Simulation summary

| Crystal | Symmetry | System | Theory | Remark | Result |
|---|---|---|---|---|---|
| θ-aluminum oxide | No. 12 | Hf interstitial defect (Hf_i), minimum-energy geometry along the jump path | hybrid DFT (HSE06) | depends on the cell's size; a rival form or path lies close; not checked against measurements | relaxation volume ΔV_rel of the +2 charge state, Fermi energy at the valence band edge 28.2 Å3; relaxation volume ΔV_rel of the +2 charge state, Fermi energy at the conduction band edge 42.8 Å3 |
| anatase (titanium dioxide) | - | substitutional Y impurity at the Ti site paired with a substitutional Al impurity at the Ti site (Y_Ti–Al_Ti), most stable configuration of each charge state | DD-r²SCAN | not checked against measurements | relaxation volume in charge state 0 14.8 Å3; formation energy sensitivity to equibiaxial tensile strain in the (001) plane for the defect with charge 0, ∂E_form/∂ε -10 meV/%; strain sensitivity of the defect formation energy under [100] uniaxial tensile stress, signed minimum over orientations (q = 0) -47 meV/%; highest slope of formation energy vs. tensile strain among defect orientations, uniaxial stress along [100], charge 0 39 meV/% |
| magnesium oxide | - | substitutional Ga impurity at the Mg site paired with a substitutional B impurity at the Mg site (Ga_Mg–B_Mg), most stable configuration of each charge state | DFT (r2SCAN) | not checked against measurements | relaxation volume in charge state 0 13.8 Å3; min. slope of formation energy vs. (001) biaxial tensile strain across orientational variants of the defect, charge 0 -240 meV/%; biaxial strain coefficient of the defect formation energy ((001) plane, tensile positive), highest value over all orientations, charge state 0 -116 meV/%; strain sensitivity of the defect formation energy under [110] uniaxial tensile stress, signed minimum over orientations (q = 0) -145 meV/%; highest slope of formation energy vs. tensile strain among defect orientations, uniaxial stress along [110], charge 0 35 meV/% |
| rutile tin dioxide | - | substitutional Ni impurity at the Sn site (Ni_Sn), most stable configuration of each charge state | DD-r²SCAN | not checked against measurements | relaxation volume in charge state 0 -10.5 Å3; formation energy sensitivity to equibiaxial tensile strain in the (001) plane for the defect with charge 0, ∂E_form/∂ε 156 meV/%; slope of defect formation energy vs. axial tensile strain, uniaxial stress in the [100] direction, q = 0 31 meV/% |
| wurtzite beryllium oxide | No. 186 | Be vacancy paired with a substitutional Ca impurity at the Be site (V_Be–Ca_Be), minimum-energy geometry along the jump path | hybrid DFT (HSE06) | a rival form or path lies close; not checked against measurements | relaxation volume ΔV_rel of the -2 charge state, Fermi energy at the valence band edge 20.1 Å3; relaxation volume ΔV_rel of the -2 charge state, Fermi energy at the conduction band edge 4.0 Å3 |
| Al3 Pd2 | No. 164 | C at a vacancy of Pd near Pd on Al's site, on one Al 2d site | DFT (r2SCAN) | - | Ω_rel (supercell size: 180 sites) -5.2 Å3; separation between the defect atom and its nearest Al neighbour 1.94 Å; net atomic charge of the C defect atom from Bader analysis -2.58 e |
| C-type yttria | - | O vacancy paired with a substitutional Zr impurity at the Y site (V_O–Zr_Y), most stable configuration of each charge state | HSEsol | not checked against measurements | relaxation volume ΔV_rel of the +1 charge state, Fermi energy at the valence band edge -5.4 Å3; relaxation volume ΔV_rel of the +1 charge state, Fermi energy at the conduction band edge -1.0 Å3; biaxial strain coefficient of the defect formation energy ((001) plane, tensile positive), lowest value over all orientations, charge state +1, Fermi energy at the valence-band edge 50 meV/%; biaxial strain coefficient of the defect formation energy ((001) plane, tensile positive), highest value over all orientations, charge state +1, Fermi energy at the valence-band edge 57 meV/%; dE_f/dε for uniaxial stress ∥ [110] (ε > 0 in tension, q = +1, E_F = E_VBM, min. over orientations) 2 meV/%; maximum strain derivative of the defect formation energy over orientations, uniaxial tension along [110], charge state +1, Fermi level at the VBM 38 meV/% |
| alpha-quartz silica | No. 154 | H interstitial defect paired with a substitutional S impurity at the O site (H_i–S_O), most stable configuration of each charge state | DD-r²SCAN | not checked against measurements | relaxation volume ΔV_rel of the -1 charge state, Fermi energy at the valence band edge 38.2 Å3; relaxation volume ΔV_rel of the -1 charge state, Fermi energy at the conduction band edge 17.5 Å3; change in formation energy per unit tensile biaxial strain in the (001) plane for charge state -1 with the Fermi level at the valence band maximum -161 meV/%; dE_f/dε for uniaxial stress ∥ [100] (ε > 0 in tension, q = -1, E_F = E_VBM, min. over orientations) -84 meV/%; maximum strain derivative of the defect formation energy over orientations, uniaxial tension along [100], charge state -1, Fermi level at the VBM -39 meV/% |
| 4H-silicon carbide | - | H interstitial defect paired with a substitutional vanadium impurity at the Si site, most stable configuration of each charge state | DFT (r2SCAN) | not checked against measurements | relaxation volume in charge state 0 7.9 Å3; formation energy sensitivity to equibiaxial tensile strain in the (001) plane for the defect with charge 0, ∂E_form/∂ε -251 meV/%; strain sensitivity of the defect formation energy under [100] uniaxial tensile stress, signed minimum over orientations (q = 0) -106 meV/%; highest slope of formation energy vs. tensile strain among defect orientations, uniaxial stress along [100], charge 0 -98 meV/% |
| silicon | - | substitutional Te atom paired with a substitutional Pt atom (Te_Si–Pt_Si), most stable configuration of each charge state | hybrid DFT (HSE06) | - | relaxation volume ΔV_rel of the +1 charge state, Fermi energy at the valence band edge 11.2 Å3; relaxation volume ΔV_rel of the +1 charge state, Fermi energy at the conduction band edge 8.3 Å3; biaxial strain coefficient of the defect formation energy ((001) plane, tensile positive), lowest value over all orientations, charge state +1, Fermi energy at the valence-band edge -134 meV/%; biaxial strain coefficient of the defect formation energy ((001) plane, tensile positive), highest value over all orientations, charge state +1, Fermi energy at the valence-band edge -62 meV/%; dE_f/dε for uniaxial stress ∥ [110] (ε > 0 in tension, q = +1, E_F = E_VBM, min. over orientations) -86 meV/%; maximum strain derivative of the defect formation energy over orientations, uniaxial tension along [110], charge state +1, Fermi level at the VBM 28 meV/% |
| gallium phosphide | - | Ga vacancy paired with a substitutional Y impurity at the Ga site (V_Ga–Y_Ga), minimum-energy geometry along the jump path | DFT-PBEsol | not checked against measurements | relaxation volume ΔV_rel of the -3 charge state, Fermi energy at the valence band edge -4.4 Å3; relaxation volume ΔV_rel of the -3 charge state, Fermi energy at the conduction band edge 5.8 Å3 |
| carbon | No. 227 | substitutional Si atom paired with a substitutional Be atom (Si_C–Be_C), most stable configuration of each charge state | hybrid DFT (HSE06) | the pair may not be bound | relaxation volume ΔV_rel of the -2 charge state, Fermi energy at the valence band edge 12.5 Å3; relaxation volume ΔV_rel of the -2 charge state, Fermi energy at the conduction band edge 10.8 Å3; change in formation energy per unit tensile biaxial strain in the (001) plane for charge state -2 with the Fermi level at the valence band maximum -645 meV/%; dE_f/dε for uniaxial stress ∥ [110] (ε > 0 in tension, q = -2, E_F = E_VBM, min. over orientations) -328 meV/%; maximum strain derivative of the defect formation energy over orientations, uniaxial tension along [110], charge state -2, Fermi level at the VBM -311 meV/% |
| ferroelectric orthorhombic hafnia | - | substitutional Zr impurity at the Hf site paired with a substitutional Mg impurity at the Hf site (Zr_Hf–Mg_Hf), most stable configuration of each charge state | hybrid DFT (HSE06) | not checked against measurements | relaxation volume ΔV_rel of the -2 charge state, Fermi energy at the valence band edge 2.8 Å3; relaxation volume ΔV_rel of the -2 charge state, Fermi energy at the conduction band edge 0.0 Å3; change in formation energy per unit tensile biaxial strain in the (001) plane for charge state -2 with the Fermi level at the valence band maximum -30 meV/%; strain sensitivity of the charged-state formation energy at the VBM, q = -2, uniaxial tensile stress along [100], signed per unit tensile strain 26 meV/% |
| hexagonal germania | - | Br interstitial defect (Br_i), minimum-energy geometry along the jump path | hybrid DFT (HSE06) | not checked against measurements | relaxation volume ΔV_rel of the +1 charge state, Fermi energy at the valence band edge 24.3 Å3; relaxation volume ΔV_rel of the +1 charge state, Fermi energy at the conduction band edge 33.3 Å3 |
| zirconium | No. 194 | F interstitial defect (F_i), most favorable position, F 6-fold coordinated by Zr | DFT (r2SCAN) | rough, from a coarse k-mesh | defect relaxation volume 4.7 Å3 |
| gallium nitride | - | Be interstitial defect paired with a substitutional Cd impurity at the Ga site (Be_i–Cd_Ga), most stable configuration of each charge state | hybrid DFT (HSE06) | not checked against measurements | relaxation volume ΔV_rel of the +1 charge state, Fermi energy at the valence band edge 14.3 Å3; relaxation volume ΔV_rel of the +1 charge state, Fermi energy at the conduction band edge 20.4 Å3; change in formation energy per unit tensile biaxial strain in the (001) plane for charge state +1 with the Fermi level at the valence band maximum -247 meV/%; dE_f/dε for uniaxial stress ∥ [100] (ε > 0 in tension, q = +1, E_F = E_VBM, min. over orientations) -95 meV/%; maximum strain derivative of the defect formation energy over orientations, uniaxial tension along [100], charge state +1, Fermi level at the VBM -62 meV/% |
| rhombohedral LaAlO3 | R-3c | Mg on Al's site next to interstitial H, in its lowest form at each charge | DFT (r2SCAN) | rough, as the host's stress is far from linear; not checked against measurements | relaxation volume ΔV_rel of the -2 charge state, Fermi energy at the valence band edge 14.7 Å3; relaxation volume ΔV_rel of the -2 charge state, Fermi energy at the conduction band edge 16.6 Å3; change in formation energy per unit tensile biaxial strain in the (001) plane for charge state -2 with the Fermi level at the valence band maximum -269 meV/%; dE_f/dε for uniaxial stress ∥ [100] (ε > 0 in tension, q = -2, E_F = E_VBM, min. over orientations) -232 meV/%; maximum strain derivative of the defect formation energy over orientations, uniaxial tension along [100], charge state -2, Fermi level at the VBM 35 meV/% |
| cobalt disilicide | No. 225 | Mg on Si's site near Si on Co's site | DFT (r2SCAN) | - | Ω_rel (supercell size: 192 sites) 13.8 Å3; separation between the defect atom and its nearest Co neighbour 2.39 Å; net atomic charge of the Mg defect atom from Bader analysis 1.59 e |
| aluminum nitride | - | substitutional Si impurity at the Al site paired with a substitutional Be impurity at the Al site (Si_Al–Be_Al), most stable configuration of each charge state | DD-r²SCAN | not checked against measurements | relaxation volume ΔV_rel of the +1 charge state, Fermi energy at the valence band edge -4.7 Å3; relaxation volume ΔV_rel of the +1 charge state, Fermi energy at the conduction band edge 2.3 Å3; change in formation energy per unit tensile biaxial strain in the (001) plane for charge state +1 with the Fermi level at the valence band maximum 251 meV/%; strain sensitivity of the charged-state formation energy at the VBM, q = +1, uniaxial tensile stress along [100], signed per unit tensile strain 89 meV/% |
| gallium arsenide | - | substitutional Ir impurity at the Ga site (Ir_Ga), most stable configuration of each charge state | DD-r²SCAN | - | relaxation volume ΔV_rel of the +1 charge state, Fermi energy at the valence band edge -1.4 Å3; relaxation volume ΔV_rel of the +1 charge state, Fermi energy at the conduction band edge 16.7 Å3; biaxial strain coefficient of the defect formation energy ((001) plane, tensile positive), lowest value over all orientations, charge state +1, Fermi energy at the valence-band edge -27 meV/%; biaxial strain coefficient of the defect formation energy ((001) plane, tensile positive), highest value over all orientations, charge state +1, Fermi energy at the valence-band edge 25 meV/%; dE_f/dε for uniaxial stress ∥ [110] (ε > 0 in tension, q = +1, E_F = E_VBM, min. over orientations) -46 meV/%; maximum strain derivative of the defect formation energy over orientations, uniaxial tension along [110], charge state +1, Fermi level at the VBM 19 meV/% |
| indium phosphide | - | substitutional Be impurity at the In site (Be_In), most stable configuration of each charge state | hybrid DFT (HSE06) | - | relaxation volume ΔV_rel of the -1 charge state, Fermi energy at the valence band edge -25.6 Å3; relaxation volume ΔV_rel of the -1 charge state, Fermi energy at the conduction band edge -39.7 Å3; change in formation energy per unit tensile biaxial strain in the (001) plane for charge state -1 with the Fermi level at the valence band maximum 103 meV/%; strain sensitivity of the charged-state formation energy at the VBM, q = -1, uniaxial tensile stress along [110], signed per unit tensile strain 51 meV/% |
| tantalum nitride | No. 187 | migration of the Br interstitial, resting state Br_N plus kicked-out N, rate-limiting saddle of three-dimensional migration, CN = 5 N + 5 Ta, off-lattice host N and Ta | DFT (r2SCAN) | rough, from a coarse k-mesh | defect relaxation volume 28.7 Å3 |
| germanium | - | substitutional Ag atom (Ag_Ge), most stable configuration of each charge state | DD-r²SCAN | the spin is unsure | relaxation volume in charge state 0 6.1 Å3; formation energy sensitivity to equibiaxial tensile strain in the (001) plane for the defect with charge 0, ∂E_form/∂ε -37 meV/%; slope of defect formation energy vs. axial tensile strain, uniaxial stress in the [110] direction, q = 0 -18 meV/% |
| β-gallium(III) oxide | - | Ga vacancy paired with a substitutional Ca impurity at the Ga site (V_Ga–Ca_Ga), most stable configuration of each charge state | hybrid DFT (HSE06) | not checked against measurements | relaxation volume ΔV_rel of the -1 charge state, Fermi energy at the valence band edge 12.0 Å3; relaxation volume ΔV_rel of the -1 charge state, Fermi energy at the conduction band edge 4.6 Å3 |